When Zn substituting for Cu in YbCuSb (P63/mmc) (1 in 8) is calculated with r2SCAN+SOC (remark: doubtful), the DOS within ~0.4 eV of E_F is 3.264 states/eV per atom.
When a 2D form of niobium ditelluride is calculated with DFT (LDA), the electron work function is 5.34 eV.
We ran DFT-HSE06 on a Pt substitutional on Ge in chalcopyrite zinc germanium arsenide (substituted fraction x = 1/8) and found that its calculated energy gap between occupied and unoccupied states is 0.000 eV.
We ran DFT-r2SCAN on the (001) surface of MoCoGe (Pnma) (10.4 Å film) and found that its calculated bandgap energy is 0.00 eV.
When ordered Mg2AgIn0.5Ga0.5S4 (Amm2) is calculated with mTASK (remark: doubtful), the hole effective mass (harmonic mean over directions) is 5.338 m_e.
When a (001)-oriented slab of hafnium chromium phosphide (HfCrP) (thickness ≈ 8 Å, Zr substituted for the outermost Hf) is calculated with DFT-HSE06, the calculated bandgap energy is 0.00 eV.
We ran DFT-HSE06 on skutterudite Ru4NdSb12 and found that its DOS within ~0.4 eV of E_F is 0.369 states/eV per atom, its near-E_F spin polarization is 2.12 % and its maximum local spin moment is 3.152 μ_B.
When Hg substituting for Ag in Ag2CdSnS3Se (Cm) (1 in 8) is calculated with r2SCAN+D3(BJ)-ATM, the calculated widest band gap in the vicinity of the Fermi level is 0.303 eV and the calculated energy gap between occupied and unoccupied states is 0.000 eV.
We ran DFT-PBEsol on FePtMn2Ni4 intermetallic (Amm2) and found that its DOS within ~0.4 eV of E_F is 1.157 states/eV per atom, its near-E_F spin polarization is -6.91 % and its maximum local spin moment is 3.253 μ_B.
We ran DFT-PBEsol on the (110) surface of CoPtNi2Al4 intermetallic (P4mm) (8.1 Å thin film) and found that its net spin moment is 0.04 μB per atom.
When Au2Al intermetallic (Pnma) is calculated with DFT-r2SCAN, the atomic volume is 16.5 Å3/atom.
When the (010) surface of PtAg3 (C2/m) (7.1 Å film) is calculated with DFT-HSE06, the electron work function is 4.29 eV.
When the (101) surface of La2Ca4As3O2 (I4/mmm) (13.3 Å thin film) is calculated with DFT-PBEsol, the electron work function is 2.20 eV.
When ordered Cd0.5Hg0.5S0.25Se0.75 (P3m1) is calculated with DFT-PBEsol, the enthalpy of formation is -0.38 eV atom⁻¹.
We ran r2SCAN+D3(BJ)-ATM on the (010) surface of strontium metasilicate (Pna21) (22.5 Å thin film) and found that its calculated bandgap energy is 4.53 eV.
When a neutral Al-on-As antisite in In3AlP2As2 (C2) (32-atom cell) is calculated with DFT-HSE06 (remark: doubtful), the calculated widest band gap in the vicinity of the Fermi level is 0.585 eV and the net spin magnetisation per cell is 0.000 μ_B.